Simulation summary

PET-OMat-S (machine-learned potential) run on LiAlSiSe4 in I-4 (remark: without LO-TO splitting) finished: top zone-centre optical mode = 401 cm^-1